Formula  Space group  Method  Remark  Energy relative to the composition-weighted average of V2O5 and Nb2O5 in their Pmmn forms [meV/atom]
Nb3VO10  Pm, #6  r2SCAN+rVV10  doubtful: the cell and its end members may not have kept one structure  13.69
NbV3O10  Pm, #6  PET-OMAD-S+D3(BJ) (machine-learned potential)  doubtful: the cell and its end members may not have kept one structure  14.74